Calculated properties

Compound & Case & Theory & Remark & Result \\
\hline
clean Mo(110) surface & surface Mo atom (bonded to 10 Mo, and to 2 C of the adsorbate; 0.1 Å above the adsorbate-free surface's top heavy atom) beside intact adsorbed aniline, areal coverage of 0.89 per square nanometer & r2SCAN ΔSCF on r2SCAN+rVV10 geometries & its lab check passed, but had no case like this & molybdenum 3d5/2 electron binding energy below the Fermi level after calibration against a single experimental peak 227.81 eV; Mo 3d5/2 CLS relative to the substrate component -0.09 eV; initial-state contribution to the Mo 3d5/2 core-level shift relative to the substrate peak 0.02 eV; final-state (screening) contribution to the Mo 3d5/2 binding energy shift from the substrate line -0.11 eV \\
clean (100) surface of MgO & Mo atom (bonded to 2 O and 2 Cl, and to O of the surface) of intact adsorbed MoO2Cl2, areal coverage of 0.71 per square nanometer & HSE06 ΔSCF on r2SCAN+rVV10 geometries & its lab check passed, but had no case like this; its calibration, in a metal, may not carry over; a bond of the surface opens; less sure, as electrons probably drifted into a level that the hole pulls down; functionals disagree widely; less sure for a transition metal in a compound & Mo 3d5/2 BE (vs. E$_{vac}$ of the adsorbate-free surface, one-point calibration to experiment) 237.64 eV \\
(-111)-oriented monoclinic HfO$_{2}$ after surface hydroxylation (2.3 × 10¹⁴ terminal and 2.3 × 10¹⁴ bridging OH groups/cm²) & Mo atom (bonded to 6 F, and to 2 O of the surface) of intact adsorbed MoF6, areal coverage of 0.76 per square nanometer & r2SCAN ΔSCF on r2SCAN+rVV10 geometries & its lab check passed, but had no case like this; partly dissociated, with a bond stretched by over 18%; its calibration, in a metal, may not carry over; less sure, as electrons probably drifted into a level that the hole pulls down; functionals disagree widely; less sure for a transition metal in a compound & Mo 3d5/2 BE (vs. E$_{vac}$ of the adsorbate-free surface, one-point calibration to experiment) 239.68 eV \\
β-Si$_{3}$N$_{4}$(0001) termination carrying 6.0 NH$_{2}$ + 6.0 NH per nm² & Mo atom (in F5Mo; bonded to 5 F, and to N of the surface) of the adsorbed product of the step N-H* + MoF6 → N-MoF5* + HF, areal coverage of 0.67 per square nanometer & r2SCAN ΔSCF on r2SCAN+rVV10 geometries & its lab check passed, but had no case like this; its calibration, in a metal, may not carry over; the product may have lower forms; less sure, as electrons probably drifted into a level that the hole pulls down; functionals disagree widely; less sure for a transition metal in a compound & Mo 3d5/2 BE (vs. E$_{vac}$ of the adsorbate-free surface, one-point calibration to experiment) 236.44 eV \\
clean Co(0001) surface & Mo atom (in F5Mo; bonded to 5 F, and to Co of the surface) of reacted MoF6 (split into F5Mo (on Co) and F (on Co)), areal coverage of 1.19 per square nanometer & PBEsol ΔSCF on r2SCAN+rVV10 geometries & its lab check passed, but had no case like this; its calibration, in a metal, may not carry over; other products may be lower; about the mean of a spin-split line; less sure for a transition metal in a compound & molybdenum 3d5/2 electron binding energy below the Fermi level after calibration against a single experimental peak 229.85 eV \\
Mo(110)/a-Al$_{2}$O$_{3}$/Mo(110) stack with 6.2 extra O atoms per nm² & Mo atom (bonded to 1 O at 2.08 Å and 8 Mo at 2.56 to 3.20 Å; in the electrode's outer plane) in a stack & PBEsol ΔSCF on r2SCAN geometries & atoms' shifts narrowly missed their lab check; one small model of the interface; the stack has a lower, rebuilt form & Mo 3d5/2 CEBE (zero at E$_{F}$, scale calibrated to one measured line) 228.11 eV; Mo 3d CLS vs. mean BE inside the electrode -0.02 eV; Mo 3d XPS shift (initial-state part, referenced to the average peak position inside the electrode) 0.01 eV; screening part of the Mo 3d XPS chemical shift, measured from the mean peak position inside the electrode -0.03 eV \\
amorphous SiO2 between Mo(110) electrodes with 1.8 more O per nm² & Mo atom (bonded to 1 O at 2.22 Å, 10 Mo at 2.66 to 3.30 Å and 1 Si at 2.97 Å; in the electrode's outer plane) in a stack & LAK ΔSCF on r2SCAN geometries & atoms' shifts narrowly missed their lab check; one small model of the interface; the stack has a lower, rebuilt form & Mo 3d5/2 CEBE (zero at E$_{F}$, scale calibrated to one measured line) 228.15 eV; Mo 3d CLS vs. mean BE inside the electrode 0.03 eV \\
Ru(0001), with a quarter layer of O in hcp hollows (2×2) & Mo atom (in Cl4Mo; bonded to 4 Cl, and to 3 Ru of the surface) of reacted MoCl5 (split into Cl4Mo (on Ru) and Cl (on Ru)), coverage 0.99 per nm² & RPBE ΔSCF on r2SCAN+rVV10 geometries & its lab check passed, but had no case like this; its calibration, in a metal, may not carry over; other products may be lower; less sure for a transition metal in a compound & molybdenum 3d5/2 electron binding energy below the Fermi level after calibration against a single experimental peak 228.51 eV \\